Rh$_{3}$PtGa$_{2}$ [#10], +3% biaxial strain in the (001) plane by TPSS -> density of states within about 0.2 eV of the Fermi level 0.734 states/eV per atom
Na$_{4}$LiInO$_{4}$ [#5] by r2SCAN meta-GGA -> mean electronic relative permittivity 3.246, long-wavelength refractive index (mean over directions) 1.802